Computed values

Task: estimate the DFT-HSE06 result for Zr on Er's site in NaErS2 [R-3m] (remark: further charges may be stable; 4f levels left out).
Answer: donor level (1+/0) above E_v 2.66 eV, donor level (1+/0) below E_c 0.60 eV, acceptor level (0/1-) above E_v 3.24 eV and acceptor level (0/1-) below E_c 0.01 eV

Task: estimate the r²SCAN with HSE06 band edges result for an Al substitutional on Zn in LiZn(CO3)(OH) [#31] (remark: further charges may be stable).
Answer: donor level (1+/0) above E_v 3.85 eV and donor level (1+/0) below E_c 2.07 eV